Computed values

amorphous In-Ga-Zn oxide (In:Ga:Zn = 3:1:2), O atom (neighbours Ga at 1.85 Å (which has 4 O), Zn at 2.06 Å (4 O), In at 2.08 Å (5 O)), defect-free, quenched sample 6
functional: r²SCAN ΔSCF
remark: not checked against measurements; a learned potential made the glass
O 1s XPS binding energy shift vs. the mean over O atoms in the defect-free film: 0.30 eV

H-covered Si(110), reaction H* + H* → H2(g) (recombinative desorption) at two top atoms that surface each other across a trough (Si-H and Ge-H), 1.25 nm² cell
functional: transition-state theory on HSE06-D3(BJ)//r²SCAN+rVV10
remark: r2SCAN+rVV10 missed its lab check on barriers
common logarithm of the reaction rate constant over the barrier (s⁻¹) at T = 400 °C: -1.1
common logarithm of the reaction rate constant over the barrier (s⁻¹) at T = 600 °C: 2.6
common logarithm of the reaction rate constant over the barrier (s⁻¹) at T = 800 °C: 4.9
common logarithm of the reaction rate constant over the barrier (s⁻¹) at T = 1000 °C: 6.4

Ru(0001), with a quarter layer of O in hcp hollows (2×2), intact adsorbed AlHMe2, coverage 0.99 per nm²
functional: r²SCAN on r²SCAN+rVV10 geometries
remark: partly dissociated, with a bond stretched by over 18%; at best metastable, as a reacted form is lower
surface work function in the presence of the adsorbate: 5.17 eV

low-density amorphous InGaZnO4 (5.24 g/cm³), O atom (bonded to 1 In and 2 Ga; 3.12 Å from the defect) at an O vacancy (charge +2; the missing O was bonded to 2 In and 1 Ga; nearest metals In at 2.4 Å, Ga at 2.5 Å, In at 2.6 Å, Ga at 3.2 Å and In at 3.4 Å)
functional: HSE06 on r²SCAN geometries
remark: such values missed their lab check; a learned potential made the glass
¹⁷O quadrupole coupling constant (C_Q): 5.64 MHz